Calculated properties

With MS0, we obtain for nitrogen-site selenium in MAX-phase InZr<sub>2</sub>N (1 in 8) (remark: doubtful: it includes the strain energy of another functional's geometry) an energy of substitution of 3.28 eV.

Calculations on Ba2PtPd3Ga4 (C222) with optB88-vdW yield a density of states N(E) averaged over approximately E<sub>F</sub> ± 0.4 eV of 0.529 states/eV per atom.

Calculations on NbPtGe (P21/m) with MACE-MPA-0 (machine-learned potential) yield an enthalpy of formation of -0.52 eV atom⁻¹.

Calculations on a (0001) surface slab of TiGe<sub>2</sub> (about 11 Å thick) with DFT-HSE06 yield a WF of 4.04 eV.

Calculations on the (010) face of Ga<sub>6</sub>Mn<sub>5</sub> (Immm) (9.2 Å film) with DFT-HSE06 yield a density of states N(E) averaged over approximately E<sub>F</sub> ± 0.2 eV of 0.397 states/eV per atom, a spin polarization near the Fermi level of -25.58 % and a largest single-site spin moment (m<sub>max</sub>) of 4.347 Bohr magnetons.

Calculations on Sn<sub>2</sub>ZrS<sub>2</sub>Se<sub>4</sub> (Cm) with DFT (LDA) (remark: doubtful: it includes the strain energy of another functional's geometry) yield an enthalpy of formation of -0.69 eV atom⁻¹.

With r2SCAN+D3(BJ), we obtain for a 2D sheet of BiSc<sub>2</sub>SbTe<sub>6</sub> (Pm) (2 layers) (remark: doubtful) an EA of 3.44 eV.

Calculations on the (100) surface of Ti5Si (Cmmm) (7.8 Å film) with DFT-HSE06 yield a density of states N(E) averaged over approximately E<sub>F</sub> ± 0.2 eV of 0.711 states/eV per atom.

With DFT-PBEsol, we obtain for the (11-20) face of CoCsF<sub>3</sub> (P6<sub>3</sub>/mmc) (12.5 Å film) a density of states N(E) averaged over approximately E<sub>F</sub> ± 0.2 eV of 1.057 states/eV per atom, a spin polarization near the Fermi level of -100 % and a largest single-site spin moment (m<sub>max</sub>) of 2.612 Bohr magnetons.

Calculations on Ni<sub>6</sub>PdPt<sub>5</sub> (Immm) with DFT-r2SCAN yield a volume per atom of 13.1 Å3/atom.

With DFT-r2SCAN, we obtain for the (001) face of SnLa (Cmcm) (6.6 Å film) a WF of 3.03 eV.

With PET-OMAD-S (machine-learned potential), we obtain for the (100) face of GaPd<sub>2</sub>CaGe (P4/nmm) (6.2 Å film) a surface energy γ of 0.99 J/m².

Calculations on the (100) face of HgCd<sub>2</sub>S<sub>2</sub>Te (Imm2) (12.9 Å film) with TPSS yield an ionization potential (IP) of 5.47 eV.

Calculations on zirconium-site tungsten in ordered Zr<sub>0.5</sub>Ti<sub>0.5</sub>Se<sub>2</sub> (P2/m) (1 in 4) with HSE03 yield a density of states N(E) averaged over approximately E<sub>F</sub> ± 0.4 eV of 0.326 states/eV per atom.

With MACE-MPA-0 (machine-learned potential), we obtain for Ga<sub>2</sub>Cu<sub>3</sub>Sc (P6<sub>3</sub>/mmc) (remark: without LO-TO splitting) an ω<sub>max</sub>(Γ) of 208 1/cm.

Calculations on a neutral missing aluminum atom in Al<sub>2</sub>BaSi<sub>2</sub> (I4/mmm) (25-atom cell) with OFR2 yield a density of states N(E) averaged over approximately E<sub>F</sub> ± 0.4 eV of 0.363 states/eV per atom.

Calculations on a (100) surface slab of FeCuSb (about 8 Å thick, with Ag for the outermost Cu) with DFT-HSE06 yield a computed energy gap of 0.00 eV.

With DFT-PBEsol, we obtain for Mn<sub>2</sub>VZrHf<sub>2</sub>Si<sub>4</sub> (Cm) a bulk modulus B<sub>0</sub> of 172 GPa.

With DFT-r2SCAN, we obtain for a neutral missing barium atom (site 1 of 2) in Ba<sub>3</sub>As<sub>2</sub>P (P-62m) (36-atom cell) an average outward relaxation of the first-neighbor shell around the defect of 0.131 angstrom and a maximum displacement of a host atom from its unrelaxed position of 0.205 angstrom.

With DFT (LDA), we obtain for a (111) film of NbW (about 7 Å thick, with Ta for the outermost Nb) a density of states N(E) averaged over approximately E<sub>F</sub> ± 0.2 eV of 1.264 states/eV per atom.

With r2SCAN+SOC, we obtain for Y4Rh2Au (R-3m) (remark: doubtful: it includes the strain energy of another functional's geometry) an enthalpy of formation of -0.79 eV atom⁻¹.

Calculations on ordered Ga<sub>0.8</sub>Al<sub>0.2</sub>P<sub>0.4</sub>As<sub>0.6</sub> (Imm2) with M06-SX yield a computed max. energy gap near E<sub>F</sub> of 2.120 eV and a computed energy gap between occupied and unoccupied states of 2.120 eV.

Calculations on a (010)-oriented Ga2SSeTe surface (Cm) (5.8 Å film) with DFT (LDA) yield a computed energy gap of 1.62 eV.

Calculations on VNb<sub>3</sub>As<sub>4</sub>Te<sub>4</sub> (C2) with DFT-HSE06 yield a magnetization M of 0.18 Bohr magnetons per atom.